Simulation summary

AgF6Sn (space group P-1, No. 2)
functional: HSE06
theoretical band gap: 2.88 eV

alpha-Ga2O3
functional: a search for surface states (r2SCAN)
theoretical semilocal surface band gap: 3.56 eV

TiV2WSb4O20 (space group P2)
functional: r2SCAN+rVV10
formation energy: -1.88 eV/atom

Cd7Te8Zn (space group F-43m, No. 216), Ge_Te center
functional: r2SCAN+rVV10, against HSE06's band edges
defect's donor level, below the conduction-band bottom: 1.47 eV

τ-boride AlB14Ni20
functional: r²SCAN
volume: 8.5 Å³/atom

TiNiIr2 (space group P4/mmm)
functional: r²SCAN
density: 15.24 g/cm³
energy above competing phases: 3 meV/atom
cohesive energy: 6.56 eV/atom
states at Fermi level: 0.53 per eV per atom

Hf3Al3C5 (space group P63/mmc)
functional: r²SCAN
elongation of the equilibrium shape: 1
flatness of the equilibrium shape: 1.21
share of the equilibrium shape on its main form of face: 50 %
mean surface energy of the equilibrium shape: 2.207 J/m²
formation energy of a 5 nm particle: -0.489 eV per atom

C2GaNb5 (space group Immm, No. 71)
functional: r²SCAN
theoretical band gap: 0.00 eV

CaSc2O4 (space group Pnma), (001) surface
functional: r²SCAN
remark: on (001), next to Ca and O
barrier to splitting gaseous H2 in the try's functional: 0.25 eV
barrier to splitting adsorbed H2 in the try's functional: 0.41 eV
transition-state energy for splitting H2 in the try's functional: 0.25 eV

scheelite AsGdO4
functional: r²SCAN
net magnetic moment: 0.00 μB/atom

Li3FeCr2O6 (space group C2/m)
functional: r²SCAN
formation energy: -2.25 eV/atom

AlTaZn(100) surface (space group Amm2, No. 38)
functional: RPBE
remark: on the Ta side of (100), C next to Ta, O to Al and Ta
barrier to splitting adsorbed CO2 in RPBE: 0.15 eV
energy of CO2's fragments side by side in RPBE: -1.80 eV

C16O48RhTi7 (space group P-1, No. 2)
functional: r²SCAN
bulk modulus: 41 GPa

Bi3InSe8Sn2 (space group C2/m, No. 12)
functional: the study of doping limits (r2SCAN+rVV10, against HSE06's band edges)
n-type doping limit below the conduction-band bottom: -0.03 eV
p-type doping limit above the valence-band top: 0.48 eV

Cu2ZnSiTeSe3 (space group Cm), (010) surface
functional: r2SCAN+rVV10
surface energy: 0.65 J/m2

InKTe2 (space group I4/mcm, No. 140), start: r²SCAN
functional: G0W0 from r2SCAN
least direct gap by G0W0 from r2SCAN: 2.41 eV
excess of the least direct gap over the band gap by G0W0 from r2SCAN: 0.26 eV